Crystal  Case  Theory  Remark  Result
α-aluminum oxide  defect pair of an Y atom occupying an Al lattice site and a Si atom occupying an Al lattice site, charge 0, spin 1/2, about C3 symmetry, nucleus: Al with 6 O at 1.83 to 2.01 Å, 3.39 Å from the atom with the most spin, mean of 3 alike  HSE06 hybrid DFT  this charge is never the stable one  e²qQ/h of ²⁷Al 3.27 MHz; EFG asymmetry (Vxx − Vyy)/Vzz 0.21; net spin within the atom's Voronoi cell 0.002 electrons; integrated s spin density inside the atomic PAW sphere 0.001 electrons; p-orbital spin population in the atom's PAW sphere 0.001 electrons
aluminum nitride  vanadium atom occupying an Al lattice site, charge +1, spin 1/2, about Cs symmetry, nucleus: Al with 4 N at 1.88 to 1.93 Å, 3.13 Å from the atom with the most spin, mean of 2 alike  r2SCAN on HSE06 geometries  sensitive to the k-mesh  e²qQ/h of ²⁷Al 3.30 MHz; net spin within the atom's Voronoi cell 0.005 electrons